Computed values

| Crystal | Space group | Case | Method | Remark | Total spin moment ms of the cell [Bohr magnetons] | Highest spin moment of any atom [Bohr magnetons] |
|---|---|---|---|---|---|---|
| orthorhombic FeNbO4 | F222, #22 | Mn_Fe defect, 1 in 8 | DFT (PBE) | - | 1 | 3.601 |
| monoclinic In6SbAs4P | Cm, #8 | Sb_In^{0} defect (site 4 of 4), 36-atom cell | DFT (PBEsol) | doubtful | 0.217 | 0.032 |
| orthorhombic Li3AsO4 | Pmn21, #31 | Cl_O defect (site 3 of 3), 1 in 16 | DFT (PBE) | - | 0.999 | 0.245 |
| GaF3 | R-3c | Co substituting for Ga, 1 in 8 | DFT (r2SCAN) | - | 4 | 3.123 |
| trigonal Na2PdC2 | P-3m1, #164 | B_C defect, under -1.2% of biaxial strain in the (0001) plane (on the ordered crystal's own axes), 16.7% B | AM05 | doubtful | 0.235 | 0.054 |
| MgCdSn2O6 | R3 | Al substituting for Sn (site 1 of 2), 1 in 8 | r²SCAN+D3(BJ) | - | 1 | 0.113 |
| spinel Zn2SnO4 | Fd-3m, #227 | Zn_Sn^{0} defect, 28-atom cell | DFT-LDA | doubtful | 0.000 | 0.000 |
| BSbO4 | I-4 | neutral Li interstitial, 24-atom cell | DFT-LDA | - | 0.941 | 0.177 |
| ZrTiO4 | C2/m | Nb substituting for Ti, 1 in 6 | DFT-LDA | doubtful: the moment doesn't fit the electron count, so bands are partly filled on this k-mesh | 0.751 | 0.220 |
| SnGeSi2O8 | P1 | B substituting for Si (site 2 of 2), 1 in 4 | DFT (PBEsol) | - | 1 | 0.342 |
| rhombohedral NaLiN2O6 | R-3, #148 | Cd_Li defect, 1 in 4 | DFT (PBE) | - | 0.987 | 0.086 |
| monoclinic ordered Zr0.25Ti0.75O2 | Cm, #8 | V_Ti^{0} defect (site 3 of 3), 36-atom cell | DFT (PBEsol) | - | 4 | 0.551 |
| rock-salt CaSe | Fm-3m | Bi substituting for Ca, 1 in 16 | vdW-DF-cx | doubtful: the moment doesn't fit the electron count, so bands are partly filled on this k-mesh | 0.721 | 0.224 |
| Ca3PbF8 | Cmmm | S substituting for F (next to 3 Ca, 6 F and 1 Pb), 1 in 16 | optB88-vdW | - | 1 | 0.579 |
| tetragonal ZrSn2GeO8 | I-4, #82 | V_Sn^{0} defect (4-fold site), 24-atom cell | DFT-LDA | - | 4 | 0.716 |
| lonsdaleite (C) | - | Ga_C defect, 1 in 72 | DFT (PBEsol) | doubtful | 0.106 | 0.009 |